compound; space group; case; functional; remark; total magnetic moment per atom [μB/atom]
VNi; Pm-3m; using the MoV cell parameters; DFT (PBEsol); -; 1.0
AuCuDy2; Fm-3m; shear strain of +1.5% between the [110] and [001] directions; WC; -; 2.4
AgNiCo; Imm2; using the CoNiCu cell parameters; GAM; -; 0.8
Pd9FeHf2; P-3m1; -; HISS; not the ground state; 0.4
AlCr3; Fm-3m; -; DFT (PBEsol); doubtful; 0.7
CaCuF6; R-3; +1.6% biaxial strain in the (0001) plane; r2SCAN meta-GGA; -; 0.1
anti-ThCr2Si2-type BiGd2O2; -; biaxially strained by +1% in the (001) plane; HSE06 hybrid DFT; -; 2.8
AlCuNiTa; F-43m; using the TaIrCuAl cell parameters; mBEEF; -; 0.0